{"compound": "fluorinated monoclinic HfO2(-111) surface (18.3 F/nm²)", "system": "surface Hf atom (bonded to 3 O and 4 F, and to F of the adsorbate; 2.2 Å below the adsorbate-free surface's top heavy atom) beside intact adsorbed MoF6, θ = 0.76 nm⁻²", "method": "r2SCAN ΔSCF on r2SCAN+rVV10 geometries", "remark": "its lab check passed, but had no case like this; the surface is metastable, as it has a lower form; its calibration, in a metal, may not carry over; a bond of the surface opens; less sure for a transition metal in a compound", "Hf 4f7/2 BE (vs. E_vac of the adsorbate-free surface, one-point calibration to experiment) [eV]": 24.90}